* N2H4* on Ru(10-15) at an EtCp precoverage of 1.8 nm⁻², cell cross-section 1.69 nm^2: RPBE//rev-vdW-DF2 (remark: the same calculation in rev-vdW-DF2 missed its lab check on clean surfaces) chemisorption or physisorption energy (negative if bound) -0.48 eV
* MoH2Cp2 adsorbed on Mo(111): rev-vdW-DF2 (remark: this method missed its lab check; an adsorbate's ring lies on the surface, and has nearly left its metal; some starts fell apart, so it may be short-lived) chemisorption or physisorption energy (negative if bound) -5.24 eV, reaction energy of formation from solid molybdenum, gaseous CH4 and gaseous H2 6.55 eV